4H-silicon carbide, Ti-C pair (Ti_{Si}–C_{i}), lowest-energy configuration for each charge state
functional: HSE06
remark: not checked against measurements
change in formation energy at a hydrostatic volume change of -1.5% (charge -1, Fermi level at the valence band top): 375 meV
change in formation energy at a hydrostatic volume change of +1.5% (charge -1, Fermi level at the valence band top): -366 meV
change in formation energy at -2% biaxial strain in the (001) plane (charge -1, Fermi level at the valence band top): 1131 meV
change in formation energy at +2% biaxial strain in the (001) plane (charge -1, Fermi level at the valence band top): -1280 meV
change in formation energy at -1% strain under uniaxial stress along [100] in the most favourable orientation (charge -1, Fermi level at the valence band top): 38 meV
change in formation energy at +1% strain under uniaxial stress along [100] in the most favourable orientation (charge -1, Fermi level at the valence band top): -342 meV